cubic Fe$_{4}$VSc (F$\bar{4}$3m), neutral interstitial C atom (C$_{\mathrm{i}}$), 24-atom cell | r2SCAN (remark: doubtful) | electronic density of states near the Fermi level (within about 0.4 eV): 0.675 states/eV per atom | DOS spin polarization near E$_{F}$: -33.72 % | cell spin magnetic moment: 26.14 μ_B | maximum site-projected spin moment: 2.653 μ_B